First-principles data

With DFT-PBEsol, we obtain for MgAsSe2Br (space group #12) a volume of 24.2 Å³ per atom.

With r²SCAN+D3(BJ), we obtain for PtSnS4 (space group #156) (superlattice, 2/2 stacking) a volume of 21.0 Å³ per atom.

With DFT-PBEsol, we obtain for LaCN2I (space group #11) a volume of 17.9 Å³ per atom.

Calculations on CdMgSe2 (space group P4/mmm) with SevenNet-l3i5 (machine-learned potential) yield a volume of 22.5 Å³ per atom.

Calculations on CdMgGe2As4 (space group #82) (under 3 GPa) with DFT-HSE06 yield a volume of 23.9 Å³ per atom.

With LC-ωPBE, we obtain for ThNa2As2 (space group #164) ((11-20) plane strained biaxially by +2.4%) a volume of 26.7 Å³ per atom.

Calculations on ZrAl3-type InPd3 (space group #139) with MACE-MPA-0 (machine-learned potential) yield a volume of 16.6 Å³ per atom.

Calculations on ScNbO4 (space group C2/m) with LC-ωPBE yield a volume of 13.5 Å³ per atom.

With DFT-PBEsol, we obtain for AlAuLa (space group #12) a volume of 24.3 Å³ per atom.

With rev-vdW-DF2, we obtain for HfLi2Ca2Se5 (space group #12) a volume of 22.8 Å³ per atom.

Calculations on Ni4PtZr (space group #216) (under 5 GPa) with DFT-r2SCAN yield a volume of 12.4 Å³ per atom.

With rVV10, we obtain for SnTi2ZrS8 (space group #10) ((001) plane strained biaxially by +1.5%) a volume of 22.0 Å³ per atom.